Computed values

Cd5MgS5Se [P31m], (10-10) face, 12.4 Å film / r²SCAN / average nearest-neighbor distance: 2.486 angstrom / separation of the film's two opposite outermost atomic planes: 10.80 angstrom / minimum distance between any two atoms: 2.420 angstrom
HfZr [P-6m2], neutral Zr-site vacancy (V_{Zr}), 36-atom cell, Hf-rich / GGA-PBE / defect formation enthalpy ΔHf: 2.1 eV
face-centered cubic Cu, (001) face, 14.5 Å film / PBE+D3(BJ) / D(E) averaged from about 0.2 eV below to about 0.2 eV above EF: 0.328 states/eV per atom
Sn2S3Te [R-3m], P substituting for Te, 1 in 4 / GGA-PBEsol / substitution energy: 1.3 eV
FePtNi2 [Pmmm] / GGA-PBEsol / lattice constant a: 2.600 angstrom / b-axis lattice constant: 3.517 angstrom / lattice parameter c: 5.219 angstrom / ρ: 12.82 g cm⁻³ / average nearest-neighbor distance: 2.496 angstrom / minimum distance between any two atoms: 2.445 angstrom
L10 CoNi [P4/mmm], Fe dopant on a Ni site (Fe_{Ni}), 12.5% Fe / GGA-PBEsol / D(E) averaged from about 0.4 eV below to about 0.4 eV above EF: 1.155 states/eV per atom / spin polarization near the Fermi level: -65.80 % / net spin magnetisation per cell: 20.31 Bohr magnetons / maximum local spin moment: 2.489 Bohr magnetons
Sn2Pb3Ge3Te2Se6 [Cm] / rVV10 (remark: doubtful: the cell and its end members may not have kept one structure) / ΔE_mix vs. Pm SnGe3TeSe3 and Pm SnPb3TeSe3: 36.04 meV per atom
ScV4N5 [P4/mmm], (101) surface, 11.3 Å film / GGA-PBEsol (remark: doubtful: the cells may differ in a second way, such as a distortion that only some of them made, so their differences needn't come from the stated change) / D(E) averaged from about 0.2 eV below to about 0.2 eV above EF: 0.553 states/eV per atom
YFePt4 [P-6m2] / r²SCAN / D(E) averaged from about 0.4 eV below to about 0.4 eV above EF: 0.786 states/eV per atom / spin polarization near the Fermi level: -21.22 % / maximum local spin moment: 3.213 Bohr magnetons
HfMoN2 [P-6m2] / PET-OMat-S (machine-learned potential) / heat of formation: -0.9 eV per atom
La2O3 [P-3m1], F dopant on an O site (F_{O}) (6-fold site), under -1% of biaxial strain in the (0001) plane, 1 in 18 / SevenNet-0 (machine-learned potential) / substitution energy: -0.4 eV
HfGe2 [Cmcm] / GGA-PBEsol / D(E) averaged from about 0.2 eV below to about 0.2 eV above EF: 0.261 states/eV per atom